Computed values

We ran HSE06-D3(BJ)//r2SCAN+rVV10 with a ωB97M-V cluster correction on the etch step (*Ge)SiH2(OH) + H2O(g) → *GeH + SiH2(OH)2(g) (H2O breaking the last Si-Ge back bond) on Ge(111) with a monolayer of H (one on each outermost Ge atom) (1.25 nm² cell) (remark: r2SCAN+rVV10 missed its lab check on barriers) and found that its reaction barrier measured from the adsorbed initial state is 1.24 eV, its energy of the transition state with respect to the infinitely separated reactants is 0.89 eV and its reverse activation energy relative to the adsorbed products is 1.81 eV.

We ran ωB97M-V//r2SCAN+rVV10 on the reaction O-V(NEtMe)3* → O-V(NEtMe)(NMeCHMe)* + HNEtMe (hydrogen transfer between ligands; following O-H* + V(NEtMe)4 → O-V(NEtMe)3* + HNEtMe; the grafted V is bonded to one O of the surface) on SiO2(101) surface (α-cristobalite) bearing 4.9 OH/nm² as single silanols (1.63 nm² cell) (remark: not checked against measurements) and found that its reaction barrier is 1.80 eV, its reverse activation energy from the adsorbed products is 1.18 eV and its overall kinetic barrier for reaction and desorption (largest cumulative climb between any state and a later one) is 1.80 eV.

When the etch step (*N)SiF3 + HCl(g) → *NH + SiClF3(g) (HCl breaking the last Si-N back bond; once the site has reacted with 2 HF) on β-Si3N4(0001) with 6.0 OH and 6.0 NH per nm² (1.50 nm² cell) is calculated with HSE06-D3(BJ)//r2SCAN+rVV10 with a ωB97M-V cluster correction (remark: r2SCAN+rVV10 missed its lab check on barriers; a higher saddle may lie on the way; a proton is already shared or passed in the adsorbed state; other bonds change too; the reference surface relaxed to a lower form; the surface is metastable, as it has a lower form), the reaction barrier measured from the adsorbed initial state is 1.59 eV.

We ran RPBE//r2SCAN+rVV10 on the reaction O-H* + O-Ti(NEt2)3* → (O)2Ti(NEt2)2* + HNEt2 (later ligand exchange; following O-H* + Ti(NEt2)4 → O-Ti(NEt2)3* + HNEt2; the grafted Ti is bonded to one O of the surface) on hydroxylated anatase TiO2(001), with 4.7 terminal OH per nm² (1.28 nm² cell) (remark: r2SCAN+rVV10 missed its lab check on barriers; may be largely strain; the forward barrier counts from a state in which a bond has already changed) and found that its activation energy referenced to an intermediate is 0.39 eV, its reverse activation barrier with an intermediate as starting state is 0.33 eV and its overall kinetic barrier for reaction and desorption (largest cumulative climb between any state and a later one) is 0.43 eV.

We ran r2SCAN+rVV10 on the reaction H2O → OH* + H* (dissociative adsorption) on bare monoclinic HfO2(-111) (1.31 nm² cell) (remark: this method missed its lab check on barriers; a lower path may exist) and found that its ΔE‡ relative to the adsorbed reactants is 0.30 eV, its barrier height measured from the separated reactants is -1.19 eV and its ΔE‡_rev is 0.25 eV.

When the reaction NH3 → NH2* + H* (dissociative adsorption) on Ag(111) surface, no adsorbates or surface termination groups (1.15 nm² cell) is calculated with RPBE//r2SCAN+rVV10 (remark: r2SCAN+rVV10 missed its lab check on barriers), the activation energy with respect to the adsorbed reactant is 2.36 eV, the E_TS − E(separated reactants) is 2.28 eV and the backward reaction barrier is 0.66 eV.

When the reaction Si-O + HF → Si-F + H-O of one molecule with one Si-O bond in vitreous Y2Si2O7 (at the bond with the lowest transition state found) is calculated with r2SCAN+rVV10 (remark: barely checked against measurements; a learned potential made the glass; probably about 0.2 eV too low, to judge by coupled cluster on molecules; the search is unsure in glasses with a metal; the molecule may have easier ways to react; the attacked bond doesn't fully break; includes the molecule's move from another atom, where it may react more easily), the E_TS − E(lowest state of the molecule beside the bond) is 0.23 eV.

We ran RPBE//r2SCAN+rVV10 on the reaction O-H* + Ta(NtBu)(NEt2)3 → O-Ta(NtBu)(NEt2)2* + HNEt2 (first ligand exchange) on hydroxylated monoclinic ZrO2(-111), with 4.5 bridging OH per nm² (1.33 nm² cell) (remark: r2SCAN+rVV10 missed its lab check on barriers; a barrierless path may exist) and found that its activation energy with respect to the adsorbed reactant is -0.06 eV, its E_TS − E(separated reactants) is 1.98 eV, its reverse activation energy from the adsorbed products is 0.92 eV and its overall kinetic barrier for reaction and desorption (largest cumulative climb between any state and a later one) is 2.04 eV.

When the reaction NH2* + H* → NH* + H2(g) (elimination from an adsorbed fragment; the group's H leaves with the other site's H, and its N atom bonds to that site) at two bonded surface atoms (In-NH2 and N-H) on otherwise adsorbate-free InN(10-10) surface (1.61 nm² cell) is calculated with RPBE//r2SCAN+rVV10 (remark: not checked against measurements; a higher saddle may lie on the way; the surface rearranged as it relaxed), the reaction barrier is 3.90 eV and the reverse activation barrier with an intermediate as starting state is 0.70 eV.

We ran r2SCAN+rVV10 on the reaction H2O → OH* + H* (dissociative adsorption) on hexagonal BN, one layer thick (1.35 nm² cell) (remark: this method missed its lab check on barriers) and found that its ΔE‡ relative to the adsorbed reactants is 1.53 eV, its barrier height measured from the separated reactants is 1.38 eV, its ΔE‡_rev is 0.28 eV and its maximum cumulative rise in energy from any state to a later one on the reaction profile, net of any dips is 1.53 eV.

When the etch step (*Si)2(*SiF)SiF + HF(g) → (*Si)2SiF2 + *SiHF (HF breaking the Si-Si dimer bond; biaxially strained by +2%) on silicon (100) surface in the 2×1 reconstruction with one fluorine atom at each end of every dimer (1.23 nm² cell) is calculated with r2SCAN+rVV10 (remark: this method missed its lab check on barriers), the reaction barrier measured from the adsorbed initial state is 1.54 eV.

When the ligand transfer F* + PCl3 → Cl* + PFCl2, which hands Cl to a top Zn atom (originally bonded to 4 F and 1 O) on fluorinated wurtzite ZnO(10-10), with 11.9 F per nm² (1.34 nm² cell) is calculated with ωB97M-V//r2SCAN+rVV10 (remark: r2SCAN+rVV10 missed its lab check on barriers; a higher saddle may lie on the way; the barrier may be largely the molecule's release from another site; the surface is metastable, as it has a lower form), the reaction barrier with respect to the adsorbed reactant is 0.65 eV, the E_TS − E_separated reactants is 0.07 eV and the reverse activation energy from the adsorbed products is 0.73 eV.

We ran HSE06-D3(BJ)//r2SCAN+rVV10 with a CCSD(T) cluster correction on the reaction B(C2H5)2* → BH(C2H5)* + C2H4(g) (β-hydride elimination; the group's β H atom goes to the B atom that bore the alkyl) at the two atoms of one dimer (Ge-B(C2H5)2 and Ge-H) on otherwise H-covered Si(001)-2×1, with its top layer of Ge (2.36 nm² cell) (remark: not checked against measurements; no saddle was found) and found that its energy barrier is 1.60 eV.

We ran rev-vdW-DF2//r2SCAN+rVV10 on the reaction AsH2* → AsH* + H* (decomposition of an adsorbed fragment; the group's H moves to a surface P atom that is three or more bonds from its site, and its As atom bonds to a surface P atom that is three or more bonds from its site) at two bonded surface atoms (Ga-AsH2 and P-H) on otherwise bare GaP(110) surface (1.25 nm² cell) (remark: r2SCAN+rVV10 missed its lab check on barriers; the saddle may be that of another motion) and found that its energy barrier is 1.35 eV and its ΔE‡_rev is 0.09 eV.

When the etch step *GeF2 + *O + HF(g) + H2O(g) → *GeF2-F + *O-H + H2O(g) (HF splitting its H-F bond over GeF2 and O, with H2O as the proton's relay) on fluorinated (110) surface of rutile GeO2, with terminal and bridging F at 5.6 and 5.6 nm⁻² respectively (at a site with one Ge that starts bonded to O at 1.84, O at 1.84, O at 1.86, O at 1.86, F at 1.92 and F at 1.92 Å, 1.07 nm² cell) is calculated with HSE06-D3(BJ)//r2SCAN+rVV10 (remark: not checked against measurements; other bonds change too; sensitive to the slab's thickness; the products lie above the transition state; the saddle covers only part of the step), the reaction barrier measured from the adsorbed initial state is 0.56 eV, the energy of the transition state with respect to the infinitely separated reactants is -0.26 eV and the overall barrier height (greatest energy of any state above any preceding one, desorption steps included) is 2.13 eV.

When the etch step (*C)3Si• + FNO(g) → (*C)3SiF + NO(g) (the dangling bond taking F from FNO) on 4H-SiC(0001), with one H on each top Si atom (0.98 nm² cell) is calculated with r2SCAN+rVV10 (remark: this method missed its lab check on barriers; no saddle was found; on the hexagonally stacked one of this polytype's two terraces; semilocal DFT tends to lower or remove radicals' barriers), the forward barrier from the starting geometry of the path is 0.00 eV and the overall barrier height (greatest energy of any state above any preceding one, desorption steps included) is 0.10 eV.

When the etch step *InF + F2(g) → *InF-F + F (on 1 As), where F is shared with In (F2 splitting its F-F bond; once the site has reacted with 1 F2) on clean InAs(110) (1.57 nm² cell) is calculated with ωB97M-V//r2SCAN+rVV10 (remark: not checked against measurements; a barrierless path may exist; a higher saddle may lie on the way; a lower path may exist; the saddle covers only a later part of the step), the barrier height measured from the initial state of the reaction path is 0.23 eV and the E_TS − E_separated reactants is -5.52 eV.

We ran HSE06-D3(BJ)//r2SCAN+rVV10 with a CCSD(T) cluster correction on the etch step (*C)2(*CH)CH + NF2(g) → (*C)2(*CH)C• + NHF2(g) (NF2• taking H) on diamond(100)-(2×1):H, one H per dimer carbon atom (1.01 nm² cell) (remark: this method missed its lab check on barriers; semilocal DFT tends to lower or remove radicals' barriers) and found that its reaction barrier measured from the adsorbed initial state is 1.18 eV, its energy of the transition state with respect to the infinitely separated reactants is 1.09 eV and its overall barrier height (greatest energy of any state above any preceding one, desorption steps included) is 1.43 eV.

We ran RPBE//r2SCAN+rVV10 on the reaction O-H* + Ta(NMe2)5 → O-Ta(NMe2)4* + HNMe2 (first ligand exchange) on hydroxylated In2O3 (bixbyite) (111), 3.4 bridging OH/nm^2 (1.78 nm² cell) (remark: r2SCAN+rVV10 missed its lab check on barriers; a barrierless path may exist) and found that its activation energy with respect to the adsorbed reactant is 0.35 eV and its E_TS − E(separated reactants) is 1.24 eV.

When the ligand transfer F* + SiI4 → I* + SiFI3, which hands I to a top Li atom (originally bonded to 5 F) on LiF(100) (1.18 nm² cell) is calculated with r2SCAN+rVV10 (remark: this method missed its lab check on barriers), the reaction barrier with respect to the adsorbed reactant is 1.01 eV, the E_TS − E_separated reactants is 0.52 eV and the reverse activation energy from the adsorbed products is 0.19 eV.

We ran RPBE//r2SCAN+rVV10 on the reaction H2 → H* + H* (dissociative adsorption) on clean GaN(10-10) (0.99 nm² cell) (remark: r2SCAN+rVV10 missed its lab check on barriers) and found that its activation energy with respect to the adsorbed reactant is 0.16 eV, its E_TS − E(separated reactants) is 0.19 eV, its backward reaction barrier is 1.33 eV and its maximum uphill energy along the reaction pathway, from any state to any later one is 0.19 eV.

We ran PBE0-D3(BJ) on r2SCAN+rVV10 geometries on the reaction Al-O + NH3 → Al-NH2 + H-O of one molecule with one Al-O bond in vitreous LaAlO3 (at one 1.79 Å bond picked as typical, with the attacked Al bonded to 4 O, and the leaving O to 2 Al and 1 La at angles of 93° and 126° to the bond) (remark: barely checked against measurements; a learned potential made the glass; other bonds change too; probably about 0.2 eV too low, to judge by coupled cluster on molecules; the search is unsure in glasses with a metal; includes the molecule's move from another atom, where it may react more easily; the attacked bond doesn't fully break) and found that its E_TS − E(lowest state of the molecule beside the bond) is 1.10 eV.

We ran RPBE//r2SCAN+rVV10 on the reaction SiH2Cl2(g) + Cl* → H* + SiHCl3(g) (exchange with a surface group; the two bonds swap partners) at a surface Sn atom next to Ge on Cl-terminated Ge(001)-(2×1) (2.56 nm² cell) (remark: not checked against measurements) and found that its activation energy with respect to the adsorbed reactant is 1.45 eV, its E_TS − E(separated reactants) is 1.86 eV, its reverse activation energy from the adsorbed products is 1.83 eV and its overall kinetic barrier for reaction and desorption (largest cumulative climb between any state and a later one) is 1.86 eV.

When the reaction N2H4 → NH2* + NH2* (dissociative adsorption) on Cu(111) surface, no adsorbates or surface termination groups (0.88 nm² cell) is calculated with rev-vdW-DF2//r2SCAN+rVV10 (remark: r2SCAN+rVV10 missed its lab check on barriers), the activation energy with respect to the adsorbed reactant is 0.82 eV, the E_TS − E(separated reactants) is 0.07 eV, the backward reaction barrier is 1.70 eV and the maximum uphill energy along the reaction pathway, from any state to any later one is 0.82 eV.

We ran rev-vdW-DF2//r2SCAN+rVV10 on the ligand transfer F* + SiCl2(CH3)2 → Cl* + SiFCl(CH3)2, which hands Cl to a top Y atom (originally bonded to 3 O and 3 F) on fluorinated Y2O3(111) surface of the bixbyite phase at a F coverage of 3.1 nm⁻² (1.94 nm² cell) (remark: r2SCAN+rVV10 missed its lab check on barriers; the reagent may bind far more strongly at the surface's O) and found that its reaction barrier with respect to the adsorbed reactant is 1.11 eV and its overall barrier height with desorption, max(E_j − E_i) for state j after state i is 1.11 eV.

We ran r2SCAN+rVV10 on the ligand transfer F* + SnCl4 → Cl* + SnFCl3, which hands Cl to a top Zr atom (originally bonded to 6 F) on β-ZrF4 (-111) surface (1.80 nm² cell) (remark: this method missed its lab check on barriers; a lower path may exist; the saddle may be that of another motion) and found that its reaction barrier with respect to the adsorbed reactant is 0.59 eV, its E_TS − E_separated reactants is 0.04 eV, its reverse activation energy from the adsorbed products is 0.41 eV and its overall barrier height with desorption, max(E_j − E_i) for state j after state i is 1.15 eV.

When the reaction WF6 → WF5* + F* (dissociative adsorption) on bare GaAs(110) (1.35 nm² cell) is calculated with RPBE//r2SCAN+rVV10 (remark: r2SCAN+rVV10 missed its lab check on barriers), the activation energy with respect to the adsorbed reactant is 0.56 eV, the E_TS − E(separated reactants) is 1.16 eV, the backward reaction barrier is 0.55 eV and the maximum uphill energy along the reaction pathway, from any state to any later one is 1.16 eV.